splitting of surface-bound CoH(PF3)4 into surface-bound Co(PF3)4 and H on the Co/Si-terminated (100) face of CoSi already carrying 5.1 adsorbed phosphorus atoms per square nanometer, cell cross-section 1.56 nm^2
functional: r2SCAN+rVV10//rev-vdW-DF2
remark: the same calculation in rev-vdW-DF2 missed its lab check on clean surfaces' barriers; the surface itself rearranges; the slab's lower magnetic state isn't used
reverse activation energy relative to the separately adsorbed products: 0.61 eV

formation of SiH2I* and I* from SiH2I2* on the Ni/Si-terminated NiSi(111) slab with CO preadsorbed at a surface density of 8.6 nm⁻², cell cross-section 1.16 nm^2
functional: rev-vdW-DF2
remark: this method missed its lab check on clean surfaces' barriers; the surface itself rearranges; the layer rearranges into a higher form than its reference, and a lower one may exist
reverse activation energy relative to the separately adsorbed products: 2.41 eV